monoclinic C$_{6}$H$_{2}$Br$_{4}$ in #14
functional: PET-MAD-S 1.6+D3(BJ) (machine-learned potential)
E$_{form}$: 0.0 eV per atom